{"formula": "monoclinic Sr3Ge2O7", "sg": "P21/m", "case": "(001) surface plane", "xc": "r2SCAN+rVV10", "γ_surf [J/m^2]": 0.50}
{"formula": "orthorhombic WMoO6", "sg": "Amm2", "xc": "QSGW with the vertex", "Eg (QSGW with vertex corrections) [eV]": 3.61, "minimum vertical gap Eg,dir at the vertex-corrected QSGW level [eV]": 3.64}
{"formula": "EuGaSn", "sg": "P63/mmc", "xc": "DFT (r2SCAN)", "remark": "the magnetic order is undecided", "highest magnetic moment on any atom [Bohr magnetons]": 6.92, "saturation magnetic polarisation Js [T]": 0.00, "magnitude of the spin polarisation of the Fermi-level density of states [%]": 0.00, "energy change from FM to the most stable non-FM ordering [meV per magnetic atom]": -1}
{"formula": "trigonal MnCo4Ge6", "sg": "P-3m1", "case": "spin-unpolarized", "xc": "DFT (r2SCAN)", "ρ [g/cm³]": 8.64, "cohesive energy [eV atom⁻¹]": 3.96, "DOS(EF) [per eV per atom]": 0.713}
{"formula": "rhombohedral Ba2Pd17", "sg": "R-3m", "xc": "DFT (r2SCAN)", "ρ [g/cm³]": 10.32, "E_compound − E_competing phases [meV/atom]": 23, "cohesive energy [eV atom⁻¹]": 4.09, "DOS(EF) [per eV per atom]": 1.21}
{"formula": "wulfenite (PbMoO4)", "sg": "I41/a", "experimental value": "density 6.75 g/cm³", "xc": "DFT (r2SCAN)", "ρ [g/cm³]": 6.79, "E_compound − E_competing phases [meV/atom]": -87, "cohesive energy [eV atom⁻¹]": 5.28}
{"formula": "Li2ReBr6", "sg": "R-3", "xc": "r2SCAN+rVV10", "bulk modulus K [GPa]": 18}
{"formula": "rhombohedral PdAl4Si", "sg": "R-3m", "case": "(01-18) surface plane", "xc": "DFT (r2SCAN)", "E_vac − EF [eV]": 4.27}
{"formula": "monoclinic Pd3Te4", "sg": "C2/m", "xc": "DFT (r2SCAN)", "surface energy of the most stable facet and termination [J/m^2]": 0.23, "electron work function for the energetically most favorable surface orientation and termination [eV]": 4.75}
{"formula": "Mn2VAl", "sg": "Fm-3m", "xc": "r2SCAN with the RPA's correction", "RPA-corrected average energy of a set of vacancies [eV]": 2.11}
{"formula": "LiTiVO4", "sg": "P4322", "xc": "r2SCAN+U", "magnetization M [μB/atom]": 0.00}
{"formula": "GdScO2", "sg": "R-3m", "xc": "DFT (r2SCAN)", "volume per atom [Å³ per atom]": 12.8}
{"formula": "tetragonal SmBi2O4Br", "sg": "P4/mmm", "xc": "DFT (r2SCAN)", "ρ [g/cm³]": 8.27, "E_compound − E_competing phases [meV/atom]": -89}
{"formula": "orthorhombic Ca2GeO4", "sg": "Pbam", "xc": "r2SCAN+rVV10", "energy separation to the next conduction band at the CBM [eV]": 1.52, "smallest energy separation to the next band among states near the valence band maximum [eV]": 0.27, "mh* along the lightest direction [m_e]": 1.68, "highest hole effective mass in any crystal direction [m_e]": 6.33, "energy separation between the VBM and the opposite-spin valence band edge [eV]": 0.00, "splitting between the top two valence bands at the VBM [eV]": 0.39}
{"formula": "Y2Co15Ga2", "sg": "R-3m", "case": "(11-20) surface", "xc": "DFT (r2SCAN)", "γ_surf [J/m^2]": 1.92}
{"formula": "tetragonal Sc3AgN", "sg": "I4/mcm", "case": "(110) surface plane", "xc": "DFT (r2SCAN)", "γ_surf [J/m^2]": 1.44}
{"formula": "tetragonal Ag2AlBO4", "sg": "I-4", "case": "(101) surface plane", "xc": "DFT (r2SCAN)", "γ_surf [J/m^2]": 0.63}
{"formula": "monoclinic LaIn3S6", "sg": "P21/m", "xc": "the study of doping limits (r2SCAN+rVV10, against HSE06's band edges)", "n-type Fermi-level pinning position below the conduction band edge [eV]": -0.02}
{"formula": "rock-salt CrN", "sg": "Fm-3m", "case": "(100) surface", "xc": "r2SCAN+U", "ionization potential (IP) [eV]": 3.79}
{"formula": "tetragonal CrAu4", "sg": "I4/m", "case": "(121) surface plane", "xc": "r2SCAN+rVV10", "γ_surf [J/m^2]": 1.34}
{"formula": "kappa-phase Hf9W4B", "case": "(10-10) surface plane", "xc": "DFT (r2SCAN)", "remark": "on the second side of (10−10), with the saddle 3.37 eV below the gas", "r2SCAN E_act for surface dissociation of CO (gas-phase initial state) [eV]": 0.00}
{"formula": "Ti2AlN", "sg": "P63/mmc", "case": "(20-21) surface", "xc": "r2SCAN+rVV10", "γ_surf [J/m^2]": 2.24}
{"formula": "triclinic Ba5BiIr4O18", "sg": "P1", "xc": "hybrid DFT (HSE06)", "theoretical bandgap [eV]": 1.55}
{"formula": "double perovskite Ba2NiMoO6", "sg": "Fm-3m", "xc": "r2SCAN+U+rVV10", "magnetization M [μB/atom]": 0.00}
{"formula": "tetragonal LiLaAgTe4", "sg": "P4/nmm", "xc": "hybrid DFT (HSE06)", "theoretical bandgap [eV]": 0.00}
{"formula": "La16MnO16Se3S8", "sg": "Fmm2", "xc": "DFT (r2SCAN)", "remark": "the magnetic order is undecided", "magnetization M [μB/atom]": 0.11}
{"formula": "triclinic VBe7Sn8Sb16", "sg": "P1", "xc": "DFT (r2SCAN)", "bulk modulus K [GPa]": 50}
{"formula": "Pd4Au3Zn", "sg": "P4/mmm", "case": "(110) surface", "xc": "RPBE", "remark": "on the Pd2AuZn side of (110), with the saddle 0.06 eV below the gas", "RPBE activation energy for H2S dissociation from the gas phase [eV]": 0.00}
{"formula": "tetragonal HfRhCu2", "sg": "I4/mmm", "case": "(114) surface plane", "xc": "DFT (r2SCAN)", "γ_surf [J/m^2]": 2.15}
{"formula": "tetragonal La2Ru2Sn", "sg": "P4/mbm", "xc": "DFT (r2SCAN)", "ρ [g/cm³]": 8.51, "E_compound − E_competing phases [meV/atom]": 122, "cohesive energy [eV atom⁻¹]": 5.13, "DOS(EF) [per eV per atom]": 0.62}
{"formula": "CdS2O7", "sg": "P21/c", "xc": "DFT (r2SCAN)", "modulus of rigidity [GPa]": 15, "Young's modulus E [GPa]": 36}
{"formula": "K2TaNiSe4", "sg": "C2/c", "xc": "r2SCAN+rVV10", "modulus of rigidity [GPa]": 10, "Young's modulus E [GPa]": 26}